Calculated properties

DD-PBE0 predicts that F on O's site in amorphous InGaZnO4 of low density (5.24 g/cm³) (at an O site originally bonded to Ga at 1.82 Å, Ga at 1.89 Å, Zn at 2.03 Å) (remark: a learned potential made the glass; not checked against measurements; one site in one model) has a Fermi level, counted upwards from the conduction band minimum, at which the ion takes two electrons and parts into a neutral O vacancy and a distant ion (charge +1) of 0.24 eV.